DFT results

When a nanosheet of In2Ga2S3Te3 is calculated with DFT (LDA) (remark: doubtful), the electron affinity is 5.03 eV.

When the (010) Ni2Si surface in Pmmn (slab thickness = 5.6 Å) is calculated with HSEsol, the electronic density of states near the Fermi level (within about 0.2 eV) is 0.318 states/eV per atom.

We ran DFT-PBEsol on the (100) MgPd8 surface in I4/mmm (slab thickness = 4.1 Å) and found that its electronic density of states near the Fermi level (within about 0.2 eV) is 1.993 states/eV per atom.

We ran optB88-vdW on Hf2MoN3 in P-6m2 and found that its electronic density of states near the Fermi level (within about 0.4 eV) is 0.549 states/eV per atom.

We ran DFT-r2SCAN on the (100) LaRhPF surface in P4/nmm (slab thickness = 3.9 Å) (remark: doubtful) and found that its work function is 3.64 eV.

We ran PBEsol+DMFT on CuCrO2 in C2/m and found that its largest persistent d-electron local moment in the paramagnet is 2.892 μB and its max. instantaneous d moment is 3.043 μB.

When a neutral Ta-site vacancy in TaSn2S3Se3 in P3m1 (36-atom supercell, elemental reference states) is calculated with r2SCAN+D3(BJ), the defect formation energy is 3.16 eV.

We ran HSEsol on MnSn2O2Cl2 in C2/m (remark: not the ground state) and found that its net magnetic moment μ is 0.71 μB per atom.

We ran DFT-PBEsol on Se substituting for As in Sc4AsSb3 in Cmmm (1 in 4) and found that its substitutional energy is -0.84 eV.

We ran DFT-r2SCAN on N substituting for O (next to 1 Al and 1 Mo) in Sr3Al2MoO9 in P-3m1 (11.1% N) and found that its lattice parameter along the a axis is 5.448 Å, its cell length c is 6.692 Å, its average distance from the dopant site to its 2 nearest neighbors is 1.899 Å and its atomic volume change ΔΩ/Ω_0 is 1.385 %.

When the (010) Sc2S2Te surface in Immm (slab thickness = 5.1 Å) is calculated with DFT-r2SCAN, the ionization potential (IP) is 5.87 eV.

We ran DFT-r2SCAN on the (010) surface of Mn3Ga2Al in Cmmm (11.4 Å film) and found that its electronic density of states near the Fermi level (within about 0.2 eV) is 0.423 states/eV per atom, its DOS spin polarization near E_F is -39.76 % and its largest local spin magnetic moment μ_spin is 3.913 μB.

We ran DFT-r2SCAN on WMn2 in Fd-3m and found that its electronic density of states near the Fermi level (within about 0.4 eV) is 1.197 states/eV per atom.

When the (001) surface of CsO3 in P21/c (7.7 Å film) is calculated with DFT-HSE06 (remark: doubtful: this k-mesh is coarse for a metal), the ionization potential (IP) is 4.59 eV.

When the (110) KCuH2 surface in C2/m (slab thickness = 12.5 Å) is calculated with HISS, the ionization potential (IP) is 4.07 eV.

When a neutral Mn-site vacancy in MnAu5In in P4/mmm (28-atom supercell) is calculated with DFT-HSE06, the electronic density of states near the Fermi level (within about 0.4 eV) is 0.302 states/eV per atom, the DOS spin polarization near E_F is -1.22 %, the total spin magnetic moment of the cell is 14.29 μB and the largest local spin magnetic moment μ_spin is 4.615 μB.

When ScAlTaNbO8 in Cm is calculated with DFT (LDA) (remark: doubtful: it includes the strain energy of another functional's geometry), the formation enthalpy is -3.35 eV atom⁻¹.

We ran optB88-vdW on TiSiC2 in P63mc and found that its calculated widest band gap in the vicinity of the Fermi level is 0.977 eV and its calculated occupied-unoccupied gap is 0.977 eV.

We ran DFT-PBEsol on a neutral Al-site vacancy (next to 8 Al and 2 Ru) in YRuAl11 in P-1 (26-atom supercell) and found that its electronic density of states near the Fermi level (within about 0.4 eV) is 0.399 states/eV per atom.

We ran DFT-r2SCAN on BaMg4In8 in C2/m and found that its electronic density of states near the Fermi level (within about 0.4 eV) is 0.371 states/eV per atom.

We ran DFT-PBEsol on the (311) L12 Au3Cu surface (slab thickness = 7.2 Å) and found that its electronic density of states near the Fermi level (within about 0.2 eV) is 0.278 states/eV per atom.

When the (10-10) Sc3AgAl3Ge2 surface in P-62m (slab thickness = 5.8 Å) is calculated with DFT-r2SCAN, the work function is 3.39 eV.

We ran DFT-PBEsol on Cu2InGaSe2Te2 in C2 and found that its V/N is 25.4 Å^3/atom.

Experimentally, CuSbS2 (Pnma) has an ionisation energy of 4.98 eV (surface cleaned in vacuo, no thermal treatment, Sb- and S-rich surface, XPS). When the (110) surface of CuSbS2 in C2/c (4.9 Å film) is calculated with DFT-r2SCAN, the ionization potential (IP) is 5.04 eV.